DFT results

## 4H-carborundum, B_C-Al_Si, 4H polytype, charge -1, spin 1/2, on the hexagonal site of Si and the quasi-cubic site of C, about Cs symmetry, nucleus: Si with 3 C at 1.89 to 1.90 Å and 1 B at 1.91 Å, 1.91 Å from the atom with the most spin
DD-PBE0 on HSE06 geometries results
remark: the isotropic part lacks core polarization
²⁹Si a_iso: 20.1 MHz
²⁹Si dipolar hyperfine coupling T (A∥ = a_iso + 2T): 0.93 MHz